With ωB97X-D3(BJ), we obtain for the reactant complex of the gas-phase ligand exchange Ir(MeCp)(chd) + AlCl3 → Ir(chd)Cl + Al(MeCp)Cl2 (singlet; chd: 1,3-cyclohexadiene) an interatomic distance R(Ir-C) for the bond cleaved during the reaction of 2.20 Å, an iridium-carbon bond order from Mayer analysis for the bond that the reaction breaks of 1.92, an interatomic distance R(Al-Cl) for the bond cleaved during the reaction of 2.11 Å, an aluminum-chlorine bond order from Mayer analysis for the bond that the reaction breaks of 1.15, a distance between the Ir and Cl atoms that become bonded in the reaction of 5.08 Å and an Ir-Cl MBO (bond formed on reaction) of 0.00.
Calculations on the reactant complex of the gas-phase protolysis Ir(EtCp)(cod) + HCl → Ir(cod)Cl + EtCpH (singlet; EtCpH: 1-ethylcyclopentadiene, cod: 1,5-cyclooctadiene) with ωB97X-D3(BJ) yield an interatomic distance R(Ir-C) for the bond cleaved during the reaction of 2.19 Å, an iridium-carbon bond order from Mayer analysis for the bond that the reaction breaks of 1.97, an interatomic distance R(H-Cl) for the bond cleaved during the reaction of 1.31 Å, a hydrogen-chlorine bond order from Mayer analysis for the bond that the reaction breaks of 0.87, a distance between the Ir and Cl atoms that become bonded in the reaction of 3.82 Å and an Ir-Cl MBO (bond formed on reaction) of 0.04.
Calculations on the product-complex minimum on the gas-phase potential energy surface for the protolysis Ir(CH2CHCH2)(CO)3 + HI → IrI(CO)3 + CH3CHCH2 (spin-zero state) with ωB97X-D3(BJ) yield an interatomic distance R(Ir-C) for the bond cleaved during the reaction of 2.16 Å, an iridium-carbon bond order from Mayer analysis for the bond that the reaction breaks of 1.29, an interatomic distance R(H-I) for the bond cleaved during the reaction of 3.41 Å, a hydrogen-iodine bond order from Mayer analysis for the bond that the reaction breaks of 0.00, a distance between the Ir and I atoms that become bonded in the reaction of 2.70 Å and an Ir-I MBO (bond formed on reaction) of 0.60.
With ωB97X-D3(BJ), we obtain for the gas-phase protolysis IrCp(CO)2 + CH3OH → Ir(CH3O)(CO)2 + CpH a bond length r(Ir–C) (reactant 1, reacting bond) of 2.24 Å, a Mayer bond index for the Ir-C bond that reacts in the first reactant of 1.81, a Hirshfeld stockholder charge of the first reactant's iridium atom of 0.04 e, a length of the hydrogen–oxygen bond that reacts in the second reactant of 0.96 Å and a MBO(H–O) for the reacting bond in the second reactant of 0.98.
With ωB97X-D3(BJ), we obtain for the transition state of the gas-phase silylation Ir(MeCp)(chd) + SiH4 → Ir(SiH3)(chd) + MeCpH (singlet path; MeCpH: 1-methylcyclopentadiene, chd: 1,3-cyclohexadiene) a bond-breaking Ir···C distance of 2.10 Å, a MBO of the breaking Ir–C bond of 1.52, a bond-breaking H···Si distance of 2.47 Å, a MBO of the breaking H–Si bond of 0.11, an incipient Ir–Si bond distance of 2.37 Å and a MBO of the forming Ir–Si bond of 0.85.
Calculations on the transition state of the gas-phase protolysis Ir(CH2CHCH2)(CO)3 + HCl → IrCl(CO)3 + CH3CHCH2 (singlet path) with ωB97X-D3(BJ) yield a bond-breaking Ir···C distance of 2.22 Å, a MBO of the breaking Ir–C bond of 0.73, a bond-breaking H···Cl distance of 1.54 Å, a MBO of the breaking H–Cl bond of 0.50, an incipient Ir–Cl bond distance of 2.58 Å and a MBO of the forming Ir–Cl bond of 0.34.
With ωB97X-D3(BJ), we obtain for the transition state of the gas-phase ligand exchange IrCp(CO)2 + AlH3 → IrH(CO)2 + AlH2Cp (2-step reaction in the singlet state, step 1) an interatomic distance R(Ir-C) for the bond cleaved during the reaction of 2.15 Å, an iridium-carbon bond order from Mayer analysis for the bond that the reaction breaks of 1.61, an interatomic distance R(Al-H) for the bond cleaved during the reaction of 1.61 Å, an aluminum-hydrogen bond order from Mayer analysis for the bond that the reaction breaks of 0.83, a distance between the Ir and H atoms that become bonded in the reaction of 2.29 Å and an Ir-H MBO (bond formed on reaction) of 0.08.
Calculations on the gas-phase ligand exchange Ir(C2H4)2Cp + AlH3 → IrH(C2H4)2 + AlH2Cp with ωB97X-D3(BJ) yield a bond length r(Ir–C) (reactant 1, reacting bond) of 2.19 Å, a Mayer bond index for the Ir-C bond that reacts in the first reactant of 1.98, a Hirshfeld stockholder charge of the first reactant's iridium atom of 0.20 e, a length of the aluminum–hydrogen bond that reacts in the second reactant of 1.59 Å, a MBO(Al–H) for the reacting bond in the second reactant of 0.95 and a Hirshfeld charge of the aluminum atom in the second reactant of 0.49 e.
With ωB97X-D3(BJ), we obtain for the product complex for the gas-phase ligand-exchange reaction Ir(CH$_2$CHCH$_2$)(CO)$_3$ + Si$_2$H$_6$ → IrH(CO)$_3$ + CH$_2$CHCH$_2$SiH$_2$SiH$_3$ (multiplicity: singlet) an interatomic distance R(Ir-C) for the bond cleaved during the reaction of 2.16 Å, an iridium-carbon bond order from Mayer analysis for the bond that the reaction breaks of 1.27, an interatomic distance R(Si-H) for the bond cleaved during the reaction of 4.57 Å, a silicon-hydrogen bond order from Mayer analysis for the bond that the reaction breaks of 0.00, a distance between the Ir and H atoms that become bonded in the reaction of 1.62 Å and an Ir-H MBO (bond formed on reaction) of 0.80.
With ωB97X-D3(BJ), we obtain for the transition state of the gas-phase silylation IrCp(CO)2 + SiH4 → Ir(SiH3)(CO)2 + CpH (singlet path, step 1 of 2) an interatomic distance R(Ir-C) for the bond cleaved during the reaction of 2.13 Å, an iridium-carbon bond order from Mayer analysis for the bond that the reaction breaks of 1.66, an interatomic distance R(H-Si) for the bond cleaved during the reaction of 1.55 Å, a hydrogen-silicon bond order from Mayer analysis for the bond that the reaction breaks of 0.77, a distance between the Ir and Si atoms that become bonded in the reaction of 2.78 Å and an Ir-Si MBO (bond formed on reaction) of 0.25.
Calculations on the transition state of the gas-phase protolysis Ir(MeCp)(chd) + N2H4 → Ir(NH2NH)(chd) + MeCpH (singlet path; MeCpH: 1-methylcyclopentadiene, chd: 1,3-cyclohexadiene) with ωB97X-D3(BJ) yield a bond-breaking Ir···C distance of 2.39 Å, a MBO of the breaking Ir–C bond of 0.83, a bond-breaking H···N distance of 1.29 Å, a MBO of the breaking H–N bond of 0.38, an incipient Ir–N bond distance of 2.09 Å and a MBO of the forming Ir–N bond of 0.94.
Calculations on the product complex of the gas-phase protolysis Ir(EtCp)(chd) + N2H4 → Ir(NH2NH)(chd) + EtCpH (singlet; EtCpH: 1-ethylcyclopentadiene, chd: 1,3-cyclohexadiene) with ωB97X-D3(BJ) yield an interatomic distance R(Ir-C) for the bond cleaved during the reaction of 2.18 Å, an iridium-carbon bond order from Mayer analysis for the bond that the reaction breaks of 1.21, an interatomic distance R(H-N) for the bond cleaved during the reaction of 2.42 Å, a hydrogen-nitrogen bond order from Mayer analysis for the bond that the reaction breaks of 0.00, a distance between the Ir and N atoms that become bonded in the reaction of 2.07 Å and an Ir-N MBO (bond formed on reaction) of 1.18.
Calculations on the gas-phase ligand exchange Ir(EtCp)(chd) + Al(CH3)3 → Ir(CH3)(chd) + Al(EtCp)(CH3)2 (chd: 1,3-cyclohexadiene) with ωB97X-D3(BJ) yield a newly formed Ir–C bond distance in product 1 of 2.05 Å, a Mayer bond order of the new Ir-C bond in the first product of 0.97, a q$_{Hirshfeld}$(Ir) in product 1 of 0.17 e, a d(Al–C) of the new bond in the second product of 2.25 Å, a Mayer bond index for the Al-C bond formed in the second product of 1.87 and a partial atomic charge of aluminum in the second product (Hirshfeld method) of 0.48 e.
With ωB97X-D3(BJ), we obtain for the gas-phase protolysis Ir(EtCp)(cod) + HCl → Ir(cod)Cl + EtCpH (EtCpH: 1-ethylcyclopentadiene, cod: 1,5-cyclooctadiene) a bond length r(Ir–C) (reactant 1, reacting bond) of 2.21 Å, a Mayer bond index for the Ir-C bond that reacts in the first reactant of 1.95, a Hirshfeld stockholder charge of the first reactant's iridium atom of 0.19 e, a length of the hydrogen–chlorine bond that reacts in the second reactant of 1.28 Å and a MBO(H–Cl) for the reacting bond in the second reactant of 0.99.
Calculations on the product complex of the gas-phase silylation Ir(MeCp)(cod) + SiH4 → Ir(SiH3)(cod) + MeCpH (singlet; MeCpH: 1-methylcyclopentadiene, cod: 1,5-cyclooctadiene) with ωB97X-D3(BJ) yield an interatomic distance R(Ir-C) for the bond cleaved during the reaction of 2.17 Å, an iridium-carbon bond order from Mayer analysis for the bond that the reaction breaks of 2.14, an interatomic distance R(H-Si) for the bond cleaved during the reaction of 2.61 Å, a hydrogen-silicon bond order from Mayer analysis for the bond that the reaction breaks of 0.00, a distance between the Ir and Si atoms that become bonded in the reaction of 2.38 Å and an Ir-Si MBO (bond formed on reaction) of 0.85.
With ωB97X-D3(BJ), we obtain for the transition state of the gas-phase ligand exchange Ir(EtCp)(chd) + AlH3 → IrH(chd) + AlH2(EtCp) (singlet path, step 1 of 2; chd: 1,3-cyclohexadiene) an interatomic distance R(Ir-C) for the bond cleaved during the reaction of 2.18 Å, an iridium-carbon bond order from Mayer analysis for the bond that the reaction breaks of 1.47, an interatomic distance R(Al-H) for the bond cleaved during the reaction of 1.60 Å, an aluminum-hydrogen bond order from Mayer analysis for the bond that the reaction breaks of 0.81, a distance between the Ir and H atoms that become bonded in the reaction of 2.39 Å and an Ir-H MBO (bond formed on reaction) of 0.11.
With ωB97X-D3(BJ), we obtain for the reactant complex of the gas-phase protolysis Ir(MeCp)(cod) + HCOOH → Ir(HCOO)(cod) + MeCpH (singlet; MeCpH: 1-methylcyclopentadiene, cod: 1,5-cyclooctadiene) an interatomic distance R(Ir-C) for the bond cleaved during the reaction of 2.20 Å, an iridium-carbon bond order from Mayer analysis for the bond that the reaction breaks of 1.95, an interatomic distance R(H-O) for the bond cleaved during the reaction of 0.99 Å, a hydrogen-oxygen bond order from Mayer analysis for the bond that the reaction breaks of 0.85, a distance between the Ir and O atoms that become bonded in the reaction of 3.49 Å and an Ir-O MBO (bond formed on reaction) of 0.00.
With ωB97X-D3(BJ), we obtain for gaseous Ir(CO)4⁺ (singlet, cation of: tetracarbonyliridium) a centre-to-ligand Ir–C distance of 1.972 Å, a minimum bond angle θ(C–Ir–C) of 90 ° and a max. bond angle C-Ir-C of 180 °.
With ωB97X-D3(BJ), we obtain for the transition state of the gas-phase ligand exchange Ir(MeCp)(chd) + Al(CH3)3 → Ir(CH3)(chd) + Al(MeCp)(CH3)2 (singlet path, step 1 of 2; chd: 1,3-cyclohexadiene) an interatomic distance R(Ir-C) for the bond cleaved during the reaction of 2.18 Å, an iridium-carbon bond order from Mayer analysis for the bond that the reaction breaks of 1.39, an interatomic distance R(Al-C) for the bond cleaved during the reaction of 2.00 Å, an aluminum-carbon bond order from Mayer analysis for the bond that the reaction breaks of 0.93, a distance between the Ir and C atoms that become bonded in the reaction of 2.73 Å and an Ir-C MBO (bond formed on reaction) of 0.17.
With ωB97X-D3(BJ), we obtain for the gas-phase protolysis Ir(C2H4)2Cp + HCl → Ir(C2H4)2Cl + CpH a bond length r(Ir–C) (reactant 1, reacting bond) of 2.19 Å, a Mayer bond index for the Ir-C bond that reacts in the first reactant of 1.98, a Hirshfeld stockholder charge of the first reactant's iridium atom of 0.20 e, a length of the hydrogen–chlorine bond that reacts in the second reactant of 1.28 Å and a MBO(H–Cl) for the reacting bond in the second reactant of 0.99.
Calculations on gaseous Ir(CO)4 (name: tetracarbonyliridium) with ωB97X-D3(BJ) yield a centre-to-ligand Ir–C distance of 1.932 Å, a minimum bond angle θ(C–Ir–C) of 93 ° and a max. bond angle C-Ir-C of 152 °.
With ωB97X-D3(BJ), we obtain for the gas-phase formation of Ir(CH$_3$)(CO)$_3$ and Al(CH$_2$CHCH$_2$)(CH$_3$)$_2$ from Ir(CH$_2$CHCH$_2$)(CO)$_3$ and Al(CH$_3$)$_3$ via ligand exchange a bond length r(Ir–C) (reactant 1, reacting bond) of 2.13 Å, a Mayer bond index for the Ir-C bond that reacts in the first reactant of 1.79, a Hirshfeld stockholder charge of the first reactant's iridium atom of 0.07 e, a length of the aluminum–carbon bond that reacts in the second reactant of 1.96 Å, a MBO(Al–C) for the reacting bond in the second reactant of 1.05 and a Hirshfeld charge of the aluminum atom in the second reactant of 0.59 e.
Calculations on the transition state of the gas-phase protolysis IrCp(CO)2 + CH3OH → Ir(CH3O)(CO)2 + CpH (on the singlet surface) with ωB97X-D3(BJ) yield a bond-breaking Ir···C distance of 2.36 Å, a MBO of the breaking Ir–C bond of 0.69, a bond-breaking H···O distance of 1.37 Å, a MBO of the breaking H–O bond of 0.26, an incipient Ir–O bond distance of 2.04 Å and a MBO of the forming Ir–O bond of 0.50.
With ωB97X-D3(BJ), we obtain for the product complex of the gas-phase protolysis IrCp(CO)2 + HI → IrI(CO)2 + CpH (multiplicity: singlet) an interatomic distance R(Ir-C) for the bond cleaved during the reaction of 2.16 Å, an iridium-carbon bond order from Mayer analysis for the bond that the reaction breaks of 2.26, an interatomic distance R(H-I) for the bond cleaved during the reaction of 2.96 Å, a hydrogen-iodine bond order from Mayer analysis for the bond that the reaction breaks of 0.00, a distance between the Ir and I atoms that become bonded in the reaction of 2.67 Å and an Ir-I MBO (bond formed on reaction) of 0.70.
Calculations on the transition state of the gas-phase protolysis Ir(MeCp)(cod) + HI → Ir(cod)I + MeCpH (singlet path; MeCpH: 1-methylcyclopentadiene, cod: 1,5-cyclooctadiene) with ωB97X-D3(BJ) yield a bond-breaking Ir···C distance of 2.21 Å, a MBO of the breaking Ir–C bond of 1.88, a bond-breaking H···I distance of 2.50 Å, a MBO of the breaking H–I bond of 0.20, an incipient Ir–I bond distance of 4.02 Å and a MBO of the forming Ir–I bond of 0.12.